DFT results

Crystal, Symmetry, Case, Functional, Remark, Result
L10 AuCu, -, -3% biaxial strain in the (100) plane, HSE06, -, theoretical energy gap 0.00 eV
tetragonal CaAl2S4, #97, -, r2SCAN, doubtful, average electron effective mass 0.55 mₑ
monoclinic SiGe, #8, -, r2SCAN, -, crystal density 3.630 g/cc; mean nearest-neighbour (NN) spacing 2.377 Å; a-axis lattice constant 10.90 Å; b-axis lattice constant 3.913 Å; c-axis lattice parameter 12.97 Å; conventional unit-cell parameter β 90.27 °
trigonal ZrSnSe2Te2, #164, +1.5% biaxial strain in the (0001) plane, v2-sregTM, -, density of electronic states g(E) within roughly 0.2 eV on either side of the Fermi level 0.239 states/eV per atom